First-principles data

r2SCAN meta-GGA gives Br at the F position (Br(F)) in rutile F2Mg a Bader charge of the Br atom (defect charge +4) of 1.60 e, a Bader charge of the Br atom (defect charge +3) of 1.03 e, a Bader charge of the Br atom (defect charge +2) of 0.47 e, a Bader charge of the Br atom (defect charge +1) of -0.09 e and a Bader charge of the Br atom (defect charge 0) of -0.78 e.